First-principles data

According to r2SCAN+U, BaMn$_2$(P$_2$O$_7$)$_2$ [P$\bar{1}$, No. 2] has an electron effective mass m$_n$* (density of states) of 3.9 m_e, an effective DOS N$_c$ (T = 300 K) of 2e+20 cm^-3, an energy difference from the first conduction band to the next with the same spin of 2.32 eV, an effective mass of a hole (m*$_h$) of 8.5 m_e, an effective hole mass for density of states calculations of 6.9 m_e and a N$_v$ at 300 K of 4.6e+20 cm^-3.